Calculated properties

Q: What does HSEsol give for substitutional Ga on the Hg site (GaHg) in Ag<sub>2</sub>HgSiS<sub>4</sub> (space group I-42m) (1 in 4) (remark: doubtful)?
A: The net spin magnetization integrated over the cell is 0.500 μ_B and the highest spin moment of any atom is 0.134 μ_B.

Q: What does r2SCAN+SOC give for substitutional Re on the Nb site (ReNb) in A15 niobium-germanium (1 in 24)?
A: The substitutional energy is -0.05 eV.

Task: estimate the PBEsol result for SrAu<sub>2</sub>Cu (space group R-3m).
Answer: V/N 22.1 A^3/atom

Task: estimate the r2SCAN result for Yb<sub>2</sub>Au<sub>2</sub>Pb (space group P4/mbm).
Answer: lattice constant a 8.009 Å and c lattice constant 3.763 Å

Task: estimate the r2SCAN+D3(BJ)-ATM result for a neutral In-on-Mg antisite in MgIn2Se4 (space group Fd-3m) (28-atom cell, from the pure elements).
Answer: ΔE<sub>f</sub> 2.11 eV

Q: What does r2SCAN give for a (100) film of ordered Hf<sub>0.5</sub>Ti<sub>0.5</sub>C (about 10 Å thick ({110} on the underlying cubic axes))?
A: The E<sub>vac</sub> − E<sub>F</sub> is 3.58 eV.

Q: What does HSE06 give for RaAs2O6 (space group P-31m)?
A: The E<sub>f</sub> is -1.77 eV atom⁻¹.

Q: What does PBEsol give for Cr5Al8 (space group R3m)?
A: The density of states within about 0.4 eV of the Fermi energy is 0.841 states/eV per atom, the spin polarization P close to the Fermi level is 0.08 % and the highest spin moment of any atom is 0.812 μ_B.

Q: What does LDA give for ordered MoS<sub>1.5</sub>Te<sub>0.5</sub> (space group P-3m1)?
A: The theoretical occupied-unoccupied gap is 0.126 eV.

Task: estimate the r2SCAN result for CrRh<sub>5</sub> (space group Cm) (remark: doubtful: it includes the strain energy of another functional's geometry).
Answer: E<sub>f</sub> 0.00 eV atom⁻¹

Task: estimate the HSEsol result for substitutional Cu on the Zn site (CuZn) in SrLa<sub>3</sub>Zn<sub>2</sub> (space group P4/mmm) (1 in 8) (remark: doubtful: the cells may be in different spin or electronic states, so their differences needn't come from the stated change).
Answer: density of states within about 0.4 eV of the Fermi energy 0.875 states/eV per atom

Q: What does PBEsol give for Sc3Pd2Zn (space group P4/mmm) (remark: without LO-TO splitting)?
A: The highest Γ-point phonon frequency is 246 1/cm.

Q: What does rVV10 give for a sheet of BiInTe<sub>3</sub> (space group P2<sub>1</sub>/m) (1 layer)?
A: The valence band maximum below the vacuum level is 5.28 eV.

Q: What does PET-OMAD-S (machine-learned potential) give for ordered ScZr<sub>1.5</sub>Ti<sub>0.5</sub>NbC<sub>4</sub> (space group C2/m)?
A: The shear modulus (VRH average) is 154.7 GPa, the Young's modulus E in the Hill approximation is 376.9 GPa, the maximum phonon frequency at Γ (simulation cell) is 683.9 1/cm, the excess enthalpy over a mechanical mixture of Imma ScZr<sub>2</sub>NbC<sub>4</sub> and Imma ScTi<sub>2</sub>NbC<sub>4</sub> is 14.73 meV per atom, the Poisson's ratio ν<sub>H</sub> in the Hill approximation is 0.218 and the longitudinal acoustic velocity (polycrystalline average) is 8.365 km s⁻¹.

Task: estimate the r2SCAN result for substitutional Cd on the Ag site (CdAg) (4-fold site) in Sr<sub>2</sub>Ag<sub>3</sub>ZnAl<sub>4</sub> (space group C222) (1 in 9).
Answer: lattice constant a 6.303 Å, unit cell dimension b 6.309 Å, c lattice constant 10.99 Å, average of the 4 shortest interatomic distances from the doping site 2.713 Å and volume change per atom 0.687 %

Task: estimate the PBEsol result for Mg5Zn (space group P4/mmm).
Answer: density of states within about 0.4 eV of the Fermi energy 0.401 states/eV per atom

Q: What does PBEsol+DMFT give for RuRhCr2P4 (space group Pm) (remark: not the ground state)?
A: The largest screened d-shell local moment in the paramagnetic phase is 0.762 μ_B, the maximum short-time (τ = 0) d-shell moment is 2.037 μ_B and the mass enhancement factor is 1.717.

Task: estimate the HSE06 result for a neutral N vacancy (next to 3 Hf and 3 Ti) in Hf2Ti2N3 (space group P-1) (35-atom cell, from the pure elements) (remark: doubtful: it includes the strain energy of another functional's geometry).
Answer: ΔE<sub>f</sub> 3.65 eV

Q: What does MS-B86bl give for the (001) surface of Au2Al (space group Pnma) (13.3 Å film)?
A: The density of states within about 0.2 eV of the Fermi energy is 0.319 states/eV per atom.

Task: estimate the r2SCAN result for Ga substituting for Zn in Mg2ZnS2Se (space group Cmc21) (1 in 8).
Answer: substitutional energy 1.71 eV

Q: What does r2SCAN+D3(BJ) give for ordered NbWS<sub>3.5</sub>Te<sub>0.5</sub> (space group P3m1)?
A: The density of states within about 0.4 eV of the Fermi energy is 0.431 states/eV per atom.

Q: What does PBEsol give for a (110) slab of Ba<sub>2</sub>GaSn<sub>6</sub> (space group Fm-3m) (7.2 Å film)?
A: The surface energy is 0.45 J/m2.

Task: estimate the HSE06 result for a (100) slab of CaPd<sub>2</sub>Sn (space group Pna2<sub>1</sub>) (11.2 Å film).
Answer: E<sub>vac</sub> − E<sub>F</sub> 3.35 eV

Task: estimate the N12-SX result for a (100) slab of NaBaAgSnSe<sub>4</sub> (space group I-4) (14.8 Å film) (remark: doubtful: it includes the strain energy of another functional's geometry).
Answer: surface energy 0.21 J/m2